Relaxed structures from a DFT study of the As vacancy at the As core of the Frank partial of vacancy type in GaAs (F-43m)

They can include metastable forms and reference structures, such as a clean host or a free molecule. Learned potentials proposed many of the starting structures, and made any amorphous part.

The defect in the dipole's cell (As307Ga308, charge -1), relaxed in r2SCAN:
615
Lattice="21.3215 -21.2769 -1.8854 20.0624 21.2769 1.9412 0 0 16.0337" pbc="T T T"
As 26.284 -8.582 0.048
Ga 28.538 -7.633 0.032
Ga 7.872 -6.597 0.049
As 28.52 -5.222 0.036
Ga 24.017 -4.54 0.05
Ga 17.215 -4.338 0.046
As 7.918 -4.126 0.045
Ga 30.566 -3.9 0.05
Ga 10.298 -3.62 -0.027
Ga 3.345 -2.953 0.034
As 24.122 -2.106 0.047
As 17.321 -1.926 0.035
Ga 29.564 -1.709 0.039
Ga 19.616 -1.173 0.044
Ga 26.386 -1.225 0.033
Ga 12.653 -0.679 0.031
As 3.456 -0.468 0.032
As 19.088 -18.345 0.094
Ga 21.473 -17.581 0.099
As 21.56 -15.117 0.079
Ga 23.914 -14.335 0.075
Ga 16.932 -14.088 0.08
As 23.951 -11.872 0.062
As 16.99 -11.621 0.072
Ga 26.269 -11.038 0.053
Ga 19.337 -10.942 0.07
Ga 12.434 -10.379 0.068
As 19.378 -8.494 0.064
As 12.457 -7.929 0.066
Ga 21.699 -7.751 0.059
As 33.076 -7.526 0.062
Ga 14.814 -7.339 0.057
Ga 35.269 -6.305 0.073
As 21.718 -5.306 0.056
As 14.856 -4.897 0.059
As 35.278 -3.768 0.064
Ga 37.631 -2.868 0.066
As 37.698 -0.367 0.057
As 11.992 3.604 1.913
Ga 11.347 -6.922 2.038
As 11.364 -4.458 2.037
Ga 27.42 -4.398 2.04
Ga 13.727 -3.943 2.029
As 4.514 -3.808 2.033
As 27.749 -1.966 2.04
Ga 16.174 -1.066 1.988
As 34.061 -0.318 2.047
Ga 4.763 0.326 2.006
Ga 31.877 0.995 2.034
As 23.006 1.183 2.047
Ga 25.312 1.96 2.037
As 4.902 2.828 2.004
As 32.151 3.484 2.025
Ga 7.278 3.661 2.038
Ga 34.534 4.039 2.028
As 25.312 4.369 2.029
Ga 27.653 4.949 2.024
Ga 14.029 5.037 2.031
Ga 20.84 5.301 2.042
As 7.274 6.196 1.968
As 34.639 6.53 2.016
Ga 9.469 7.398 1.976
As 27.724 7.383 2.01
As 14 7.464 1.975
As 20.841 7.738 2.004
Ga 30.101 7.896 2.011
Ga 16.252 8.479 1.994
Ga 23.156 8.491 2.006
As 9.554 9.896 1.952
As 30.124 10.355 2.002
As 16.273 10.94 1.973
As 23.187 10.933 1.99
Ga 11.684 11.246 1.965
Ga 25.528 11.63 1.993
Ga 18.58 11.823 1.982
As 25.567 14.076 1.981
As 18.621 14.287 1.968
Ga 20.964 15.091 1.976
As 21.033 17.554 1.964
As 22.658 -18.407 2.11
Ga 17.925 -17.489 2.098
As 25.082 -15.141 2.088
As 18.046 -15.007 2.084
Ga 20.406 -14.275 2.085
Ga 27.415 -14.277 2.087
As 20.468 -11.811 2.073
As 27.451 -11.781 2.067
As 13.538 -11.305 2.073
Ga 22.803 -11.042 2.069
Ga 15.889 -10.685 2.072
Ga 29.683 -10.659 2.052
As 22.838 -8.585 2.061
As 15.917 -8.231 2.069
As 29.759 -8.193 2.052
Ga 25.147 -7.765 2.055
Ga 18.268 -7.607 2.065
As 8.984 -7.505 2.055
Ga 31.896 -6.827 2.06
As 25.158 -5.315 2.051
As 18.3 -5.173 2.068
Ga 20.614 -4.447 2.058
As 31.895 -4.311 2.054
Ga 6.904 -3.081 2.052
Ga 34.054 -2.96 2.058
As 20.702 -2.012 2.064
As 13.784 -1.495 2.065
Ga 23.008 -1.245 2.053
As 7.102 -0.558 2.059
Ga 38.944 0.447 2.058
As 16.188 1.32 2.138
Ga 18.472 2.085 2.064
As 18.557 4.509 2.058
As 10.604 -0.841 3.322
As 10.744 6.582 3.891
As 12.445 -7.878 4.042
As 8.027 -4 4.047
Ga 10.396 -3.236 4.01
Ga 3.366 -2.941 4.034
Ga 29.564 -1.707 4.024
As 3.506 -0.458 4.017
Ga 1.164 0.393 4.01
As 30.538 0.499 4.043
Ga 35.354 0.508 4.042
As 26.414 1.152 4.049
Ga 21.861 2.02 4.042
As 8.508 2.813 4.025
As 35.606 3.046 4.036
Ga 3.723 3.659 4.009
As 28.74 4.132 4.046
As 21.931 4.455 4.046
Ga 31.125 4.499 4.041
Ga 17.31 5.202 4.04
As 31.206 6.96 4.02
Ga 33.568 7.508 4.022
As 24.277 7.639 4.008
As 17.381 7.667 3.998
Ga 12.801 8.059 3.983
Ga 26.615 8.309 3.993
Ga 19.683 8.535 4.003
As 12.869 10.553 3.961
As 26.65 10.745 3.99
As 19.727 10.995 3.986
Ga 29.022 11.308 4.002
Ga 15.092 11.691 3.974
Ga 22.059 11.791 3.99
As 15.135 14.188 3.96
As 22.119 14.251 3.979
Ga 24.478 14.997 3.987
Ga 17.451 15.099 3.968
As 17.495 17.575 3.957
Ga 19.866 18.391 3.965
As 19.961 20.871 3.958
As 19.091 -18.345 4.107
Ga 21.478 -17.584 4.115
As 21.558 -15.119 4.095
Ga 23.911 -14.338 4.096
Ga 16.93 -14.091 4.084
As 23.946 -11.873 4.079
As 16.989 -11.623 4.072
Ga 26.259 -11.033 4.073
Ga 19.337 -10.941 4.074
Ga 12.435 -10.335 4.062
As 26.277 -8.577 4.064
As 19.378 -8.492 4.067
Ga 21.7 -7.75 4.064
Ga 28.518 -7.602 4.051
As 33.078 -7.517 4.061
Ga 14.8 -7.287 4.057
Ga 7.921 -6.494 4.053
Ga 35.271 -6.299 4.07
As 21.718 -5.306 4.06
As 28.509 -5.2 4.051
As 14.819 -4.838 4.057
Ga 24.019 -4.542 4.056
Ga 17.181 -4.286 4.061
Ga 30.566 -3.898 4.056
As 35.28 -3.763 4.059
Ga 37.634 -2.865 4.07
As 24.123 -2.109 4.056
As 17.232 -1.872 4.06
Ga 19.55 -1.165 4.055
Ga 26.389 -1.231 4.052
As 37.702 -0.364 4.059
Ga 12.914 -0.198 4.089
Ga 8.496 0.195 4.073
As 19.562 1.265 4.076
Ga 14.663 1.74 4.099
As 15.051 4.223 4.063
Ga 24.234 5.206 4.05
Ga 10.752 3.97 4.203
Ga 28.624 1.84 4.801
Ga 9.518 7.374 5.875
As 9.562 9.89 5.911
Ga 11.681 11.256 5.947
Ga 29.69 -10.665 6.024
As 15.911 -8.24 6.05
As 29.763 -8.195 6.043
Ga 11.348 -6.901 6.028
As 11.351 -4.448 6.013
As 4.529 -3.798 6.034
Ga 6.916 -3.055 6.045
Ga 4.781 0.333 6.011
Ga 31.937 0.875 6.043
As 22.956 1.172 6.042
Ga 25.234 1.918 6.039
As 4.937 2.835 6.009
As 32.149 3.421 6.032
Ga 7.334 3.664 6.04
Ga 34.52 4.031 6.037
As 25.356 4.35 6.032
Ga 27.681 5.083 6.028
Ga 20.795 5.297 6.034
As 7.302 6.201 5.966
As 34.637 6.524 6.027
As 13.998 7.432 5.986
As 27.713 7.482 6.015
As 20.853 7.739 6.002
Ga 30.107 7.922 6.016
Ga 16.235 8.469 5.992
Ga 23.169 8.507 6.005
As 30.133 10.378 6.007
As 16.274 10.936 5.978
As 23.206 10.953 5.994
Ga 25.554 11.652 5.997
Ga 18.58 11.824 5.984
As 25.615 14.115 5.987
As 18.625 14.29 5.972
Ga 20.969 15.098 5.978
As 21.048 17.561 5.967
As 22.679 -18.407 6.122
Ga 17.92 -17.487 6.105
As 25.104 -15.145 6.1
As 18.04 -15.004 6.092
Ga 20.399 -14.272 6.093
Ga 27.448 -14.29 6.095
As 20.464 -11.809 6.08
As 27.46 -11.788 6.076
As 13.528 -11.284 6.072
Ga 22.797 -11.037 6.079
Ga 15.886 -10.689 6.067
As 22.836 -8.58 6.07
Ga 25.144 -7.758 6.067
Ga 18.26 -7.61 6.064
As 8.986 -7.498 6.051
Ga 31.896 -6.821 6.059
As 25.158 -5.31 6.062
As 18.29 -5.178 6.057
Ga 20.604 -4.454 6.06
Ga 27.42 -4.391 6.06
As 31.897 -4.303 6.061
Ga 13.7 -3.895 6.056
Ga 34.071 -2.974 6.064
As 20.678 -2.022 6.056
As 27.767 -1.961 6.054
As 13.766 -1.457 6.108
Ga 22.987 -1.256 6.053
Ga 16.14 -1.048 6.11
As 7.1 -0.537 6.057
As 34.123 -0.348 6.054
Ga 38.952 0.447 6.065
As 16.081 1.349 6.118
Ga 18.393 2.093 6.072
As 18.495 4.517 6.057
Ga 13.884 4.984 6.059
As 12.027 3.405 6.199
Ga 28.625 1.841 7.273
As 10.38 -1.117 7.379
As 10.688 6.802 7.909
Ga 14.8 -7.34 8.049
As 14.831 -4.911 8.023
As 7.935 -4.11 8.045
Ga 10.284 -3.441 8.026
Ga 3.376 -2.94 8.034
Ga 26.388 -1.228 8.045
As 3.53 -0.456 8.031
Ga 1.181 0.393 8.024
As 30.535 0.501 8.042
As 26.417 1.154 8.032
As 19.594 1.251 8.038
As 35.603 3.045 8.042
Ga 3.757 3.653 8.017
As 28.742 4.137 8.012
As 21.928 4.455 8.028
Ga 31.127 4.5 8.019
Ga 24.231 5.208 8.011
As 31.205 6.963 8.018
Ga 33.564 7.524 8.023
As 24.272 7.641 8.014
As 17.446 7.761 7.994
Ga 12.81 8.135 7.965
Ga 26.612 8.311 8.032
Ga 19.738 8.583 8
As 12.871 10.606 7.957
As 26.648 10.748 8.011
As 19.753 11.032 7.989
Ga 29.019 11.317 8.003
Ga 15.101 11.718 7.972
Ga 22.08 11.813 7.994
As 15.139 14.211 7.964
As 22.132 14.268 7.982
Ga 24.488 15.01 7.983
Ga 17.459 15.111 7.972
As 17.502 17.586 7.962
Ga 19.878 18.397 7.968
As 19.984 20.877 7.961
As 19.087 -18.345 8.111
Ga 21.473 -17.582 8.113
As 21.557 -15.117 8.097
Ga 23.909 -14.334 8.093
Ga 16.929 -14.083 8.091
As 23.948 -11.871 8.082
As 16.985 -11.615 8.077
Ga 26.263 -11.029 8.076
Ga 19.333 -10.939 8.08
Ga 12.418 -10.332 8.07
As 26.282 -8.574 8.071
As 19.374 -8.491 8.069
As 12.426 -7.869 8.055
Ga 21.696 -7.749 8.072
Ga 28.534 -7.621 8.061
As 33.073 -7.498 8.071
Ga 7.875 -6.571 8.053
Ga 35.273 -6.292 8.082
As 21.716 -5.306 8.063
As 28.518 -5.213 8.061
Ga 24.016 -4.54 8.063
Ga 17.186 -4.333 8.07
Ga 30.569 -3.9 8.069
As 35.28 -3.759 8.077
Ga 37.636 -2.864 8.078
As 24.123 -2.107 8.054
As 17.267 -1.925 8.084
Ga 29.567 -1.709 8.059
Ga 19.572 -1.179 8.072
As 37.701 -0.365 8.069
Ga 8.447 0.17 8.091
Ga 35.353 0.507 8.067
Ga 21.883 2.019 8.05
As 8.568 2.828 8.053
Ga 10.716 4.257 8.108
As 15.111 4.474 8.111
Ga 17.376 5.33 8.066
Ga 12.594 -0.631 8.173
Ga 14.997 2.069 8.21
As 12.642 1.735 8.877
Ga 9.468 7.522 9.865
As 9.53 9.986 9.937
Ga 6.885 -3.145 10.045
As 23.024 1.18 10.048
Ga 25.325 1.961 10.047
As 4.961 2.822 10.038
As 32.149 3.485 10.04
Ga 7.377 3.622 10.034
Ga 34.532 4.041 10.042
As 25.317 4.371 10.031
As 18.556 4.516 10.039
Ga 27.657 4.952 10.033
Ga 20.841 5.307 10.034
As 7.33 6.191 9.992
As 34.637 6.532 10.028
As 27.724 7.388 10.02
As 14.088 7.62 9.969
As 20.849 7.746 10.015
Ga 30.101 7.903 10.021
Ga 23.163 8.496 10.017
Ga 16.331 8.562 9.991
As 30.119 10.363 10.008
As 23.192 10.94 10.003
As 16.306 11.004 9.982
Ga 11.684 11.285 9.953
Ga 25.531 11.64 10.005
Ga 18.611 11.859 9.989
As 25.574 14.085 9.993
As 18.64 14.316 9.979
Ga 20.984 15.111 9.983
As 21.057 17.57 9.974
As 22.655 -18.409 10.122
Ga 17.919 -17.487 10.111
As 25.088 -15.144 10.098
As 18.04 -15.003 10.097
Ga 20.4 -14.273 10.098
Ga 27.425 -14.282 10.074
As 20.463 -11.81 10.085
As 27.453 -11.785 10.083
As 13.531 -11.3 10.067
Ga 22.797 -11.039 10.084
Ga 15.885 -10.691 10.08
Ga 29.683 -10.66 10.073
As 22.836 -8.582 10.075
As 15.912 -8.241 10.067
As 29.762 -8.194 10.079
Ga 25.144 -7.76 10.074
Ga 18.265 -7.623 10.076
As 8.961 -7.533 10.062
Ga 11.316 -6.935 10.068
Ga 31.898 -6.827 10.082
As 25.157 -5.311 10.068
As 18.304 -5.192 10.069
As 11.327 -4.473 10.068
Ga 20.616 -4.457 10.069
Ga 27.422 -4.398 10.067
As 31.896 -4.311 10.076
Ga 13.732 -4.118 10.057
As 4.497 -3.824 10.051
Ga 34.055 -2.961 10.076
As 20.714 -2.022 10.063
As 27.752 -1.965 10.059
As 13.759 -1.729 10.066
Ga 23.017 -1.248 10.061
Ga 16.124 -1.111 10.084
As 7.101 -0.635 10.067
As 34.059 -0.319 10.062
Ga 4.779 0.317 10.055
Ga 38.949 0.447 10.067
Ga 31.875 0.996 10.051
As 16.307 1.281 10.077
Ga 18.56 2.087 10.062
Ga 13.99 5.226 10.133
As 11.574 4.714 10.597
As 12.817 1.446 11.345
As 10.831 6.826 11.76
Ga 12.878 8.227 11.949
As 12.45 -7.924 12.048
Ga 3.344 -2.958 12.046
Ga 29.565 -1.71 12.048
As 3.463 -0.474 12.024
Ga 1.135 0.392 12.022
Ga 15.111 2.092 11.993
As 35.602 3.046 12.05
Ga 3.723 3.653 12.007
As 21.951 4.455 12.035
Ga 17.473 5.337 12.048
As 31.201 6.961 12.033
Ga 33.563 7.513 12.029
As 24.275 7.636 12.022
As 17.439 7.767 12.016
Ga 26.612 8.302 12.007
Ga 19.737 8.585 12.023
As 12.887 10.664 11.971
As 26.641 10.734 12.004
As 19.746 11.031 12.002
Ga 29.013 11.288 12.013
Ga 15.124 11.742 11.986
Ga 22.074 11.804 12.005
As 15.146 14.223 11.976
As 22.118 14.258 11.994
Ga 24.472 14.984 11.999
Ga 17.464 15.116 11.981
As 17.502 17.588 11.971
Ga 19.875 18.396 11.973
As 19.971 20.874 11.956
As 19.083 -18.346 12.12
Ga 21.467 -17.582 12.123
As 21.554 -15.117 12.106
Ga 23.907 -14.335 12.101
Ga 16.927 -14.091 12.1
As 23.945 -11.871 12.091
As 16.985 -11.623 12.087
Ga 26.259 -11.031 12.085
Ga 19.334 -10.948 12.09
Ga 12.433 -10.372 12.071
As 26.277 -8.576 12.081
As 19.378 -8.501 12.079
Ga 21.699 -7.754 12.08
Ga 28.527 -7.616 12.083
As 33.077 -7.517 12.088
Ga 14.815 -7.361 12.091
Ga 7.862 -6.611 12.07
Ga 35.274 -6.298 12.094
As 21.721 -5.31 12.073
As 28.513 -5.21 12.078
As 14.852 -4.929 12.085
Ga 24.02 -4.542 12.073
Ga 17.206 -4.345 12.078
As 7.902 -4.143 12.073
Ga 30.567 -3.902 12.08
As 35.28 -3.763 12.079
Ga 37.635 -2.865 12.087
As 24.132 -2.108 12.067
As 17.292 -1.931 12.062
Ga 19.599 -1.18 12.063
Ga 26.394 -1.227 12.066
Ga 12.707 -0.847 12.09
As 37.7 -0.365 12.069
As 30.536 0.499 12.06
Ga 35.352 0.507 12.055
As 26.411 1.155 12.069
As 19.626 1.25 12.073
Ga 21.911 2.02 12.054
As 8.553 2.592 12.073
As 28.736 4.131 12.061
As 15.213 4.478 12.068
Ga 31.121 4.499 12.056
Ga 24.248 5.205 12.053
Ga 10.279 -3.631 12.163
Ga 8.219 0.087 12.16
Ga 11.058 2.92 12.176
As 10.348 -1.212 12.817
Ga 28.622 1.84 12.821
As 7.298 6.144 13.943
Ga 9.517 7.289 13.883
As 9.59 9.83 13.902
Ga 4.643 0.329 14.045
As 4.914 2.817 14.01
As 32.146 3.422 14.049
Ga 7.325 3.6 14.02
As 25.351 4.351 14.049
As 18.586 4.523 14.047
Ga 27.677 5.078 14.045
Ga 20.867 5.299 14.042
As 34.634 6.524 14.037
As 13.978 7.48 13.99
As 27.707 7.476 14.032
As 20.86 7.74 14.026
Ga 30.101 7.91 14.034
Ga 16.246 8.486 14.016
Ga 23.171 8.495 14.027
As 30.126 10.362 14.022
As 23.188 10.934 14.013
As 16.273 10.95 13.997
Ga 11.687 11.256 13.98
Ga 25.532 11.607 14.016
Ga 18.584 11.83 14.003
As 25.562 14.057 14.007
As 18.62 14.293 13.991
Ga 20.963 15.092 13.995
As 21.032 17.554 13.985
As 22.657 -18.408 14.128
Ga 17.918 -17.486 14.122
As 25.098 -15.144 14.1
As 18.039 -15.003 14.108
Ga 20.399 -14.273 14.109
Ga 27.446 -14.297 14.086
As 20.462 -11.81 14.098
As 27.466 -11.802 14.077
As 13.533 -11.304 14.088
Ga 22.796 -11.038 14.095
Ga 15.89 -10.707 14.097
Ga 29.727 -10.742 14.053
As 22.834 -8.581 14.087
As 15.923 -8.261 14.093
As 29.782 -8.25 14.064
Ga 25.142 -7.759 14.083
Ga 18.273 -7.632 14.086
As 8.972 -7.543 14.078
Ga 11.362 -7.068 14.077
Ga 31.897 -6.837 14.089
As 25.156 -5.309 14.079
As 18.312 -5.202 14.08
As 11.412 -4.64 14.079
Ga 20.621 -4.463 14.079
Ga 27.418 -4.389 14.077
As 31.899 -4.315 14.083
Ga 13.755 -4.015 14.089
As 4.466 -3.839 14.06
Ga 6.84 -3.16 14.081
Ga 34.071 -2.978 14.085
As 20.71 -2.03 14.069
As 27.762 -1.959 14.073
As 13.87 -1.559 14.104
Ga 23.011 -1.255 14.069
Ga 16.238 -1.077 14.072
As 6.911 -0.632 14.107
As 34.123 -0.35 14.071
Ga 38.935 0.446 14.08
Ga 31.937 0.875 14.06
As 22.958 1.173 14.075
As 16.179 1.326 14.052
Ga 25.236 1.92 14.065
Ga 18.49 2.097 14.058
Ga 34.517 4.031 14.051
Ga 14.06 5.045 14.105
As 12.054 3.519 14.376
Ga 28.624 1.841 15.295
As 10.342 -1.179 15.38
Ga 8.271 0.193 16.026
Ga 1.13 0.393 16.046
Ga 3.729 3.657 16.019
As 28.737 4.137 16.034
Ga 31.124 4.498 16.039
Ga 24.236 5.2 16.039
As 10.638 6.783 15.967
As 31.204 6.959 16.038
Ga 33.565 7.51 16.04
As 24.269 7.632 16.038
As 17.448 7.782 16.022
Ga 12.802 8.098 16.004
Ga 19.742 8.593 16.024
As 12.861 10.576 15.991
As 26.637 10.727 16.033
As 19.746 11.033 16.011
Ga 29.01 11.279 16.029
Ga 15.092 11.701 16
Ga 22.072 11.801 16.016
As 15.134 14.197 15.988
As 22.108 14.252 16.004
Ga 24.46 14.972 16.007
Ga 17.452 15.101 15.995
As 17.492 17.577 15.983
Ga 19.864 18.391 15.988
As 19.959 20.872 15.975
As 30.536 0.5 16.059
Ga 35.352 0.507 16.085
As 26.415 1.157 16.057
As 19.574 1.256 16.082
Ga 21.871 2.02 16.083
Ga 15.216 2.132 16.13
As 8.476 2.833 16.063
As 35.602 3.046 16.058
Ga 10.55 4.316 16.116
As 15.31 4.514 16.086
As 21.935 4.454 16.064
Ga 17.545 5.367 16.064
Ga 26.608 8.295 16.054
As 12.763 1.9 16.176
